First-principles data

With HSE06 on r2SCAN geometries, we obtain for substitutional V on the Si site at a pure-edge threading dislocation (b = a) in SiC [P63mc, #186] (4H, Burgers vector b = 1/3⟨11-20⟩, dislocation line ∥ [0001], (1-100) glide plane, most stable core found, one defect every 10.1 Å along the dislocation) (remark: the same calculation in r2SCAN missed its lab check in Si; may not be converged with the cell's size; a better reconstructed core would probably bind less) a binding energy to the dislocation (positive if they attract, Fermi level 0.97 eV above the valence band) of 2.31 eV and a binding energy to the dislocation (positive if they attract, Fermi level 1.89 eV above the valence band) of 2.76 eV.